Compound & Case & Method & Remark & log₁₀ of the rate coefficient in cm³ molecule⁻¹ s⁻¹ at 100 °C in the high-pressure limit & log₁₀ of the rate coefficient in cm³ molecule⁻¹ s⁻¹ at 200 °C in the high-pressure limit & log₁₀ of the rate coefficient in cm³ molecule⁻¹ s⁻¹ at 300 °C in the high-pressure limit & log₁₀ of the rate coefficient in cm³ molecule⁻¹ s⁻¹ at 400 °C in the high-pressure limit \\
\hline
oxidative addition [Rh(Me-amd)(CO)] + NH₃ → [RhH(Me-amd)(NH₂)(CO)] in the gas phase & Me-amd: N,N'-dimethylacetamidinate & transition-state theory with Eckart tunneling on PW6B95-D3(BJ)//ωB97X-D3(BJ) & the same calculation in ωB97M-V missed its lab check on rates; may be far slower at low pressure; the pair may be trapped as a complex & -16.0 & -15.6 & -15.2 & -15.0 \\
gas-phase reaction Al(CH3CH(CH3)O)(CH3)2 + SiH3NHSiH3 → Al(CH3CH(CH3)O)(N(SiH3)2)(CH3) + CH4 & second reactant: a molecular model of an imide bridge; surface modeled: silicon nitride & transition-state theory with Eckart tunneling on r2SCAN-D4//ωB97X-D3(BJ) & not checked against measurements & -17.4 & -17.2 & -17.1 & -16.9 \\
formation of NbBr₄ and HBr from NbBr₅ and a free H atom via gas-phase abstraction & - & transition-state theory with Eckart tunneling on PBE0-D3(BJ)//ωB97X-D3(BJ) & not checked against measurements & -9.7 & -9.7 & -9.7 & -9.6 \\
the gas-phase protolysis InCp + HCOOH → In(HCOO) + CpH & - & transition-state theory with Eckart tunneling on PBE0-D3(BJ)//ωB97X-D3(BJ) & the same calculation in ωB97M-V missed its lab check on rates & -18.7 & -17.7 & -17.1 & -16.5 \\
gas-phase protolysis Ni(CH2CHCH2)Cp + N2H4 → Ni(NH2NH)Cp + CH3CHCH2 & - & transition-state theory with Eckart tunneling on r2SCAN-D4//ωB97X-D3(BJ) & the same calculation in ωB97M-V missed its lab check on rates & -20.9 & -19.5 & -18.6 & -17.9 \\
gas-phase conversion of SiH₄ to SiH₃Cl via protonolysis by HCl with release of H₂ & - & transition-state theory with Eckart tunneling on r2SCAN-D4//ωB97X-D3(BJ) & the same calculation in ωB97M-V missed its lab check on rates & -31.0 & -26.9 & -24.2 & -22.3 \\
gas-phase reaction Al(CH3)3 + SiCl(OSiH3)3 → Al(CH3)2Cl + Si(CH3)(OSiH3)3 & second reactant: a molecular model of a chloride; surface modeled: silica & transition-state theory with Eckart tunneling on PW6B95-D3(BJ)//ωB97X-D3(BJ) & not checked against measurements & -26.4 & -24.3 & -22.9 & -21.9 \\
reaction HfCl₄(g) + SiHCl₃(g) → Hf(SiCl₃)Cl₃(g) + HCl(g) & - & transition-state theory with Eckart tunneling on PW6B95-D3(BJ)//ωB97X-D3(BJ) & not checked against measurements & -40.5 & -35.0 & -31.3 & -28.8 \\
gas-phase ligand exchange MoH2Cp2 + AlCl3 → MoH2CpCl + AlCpCl2 & - & transition-state theory with Eckart tunneling on PW6B95-D3(BJ)//ωB97X-D3(BJ) & not checked against measurements; the pair may be trapped as a complex & -31.2 & -26.1 & -23.5 & -22.1 \\
the gas-phase addition WO2Cl2 + CH3OH → WO(CH3O)(OH)Cl2 & - & transition-state theory with Eckart tunneling on r2SCAN-D4//ωB97X-D3(BJ) & not checked against measurements; may be far slower at low pressure & -17.4 & -16.9 & -16.5 & -16.1 \\
reaction SiH₃N(CH₃)₂(g) + SiH₂Cl₂(g) → SiH₃SiHCl₂(g) + HN(CH₃)₂(g) & - & transition-state theory with Eckart tunneling on r2SCAN-D4//ωB97X-D3(BJ) & not checked against measurements & -34.0 & -30.0 & -27.3 & -25.5 \\
reaction MoO₂Cl₂(g) + SiH₂Cl₂(g) → MoO₂(SiHCl₂)Cl(g) + HCl(g) & - & transition-state theory with Eckart tunneling on r2SCAN-D4//ωB97X-D3(BJ) & not checked against measurements & -36.7 & -32.0 & -28.9 & -26.7 \\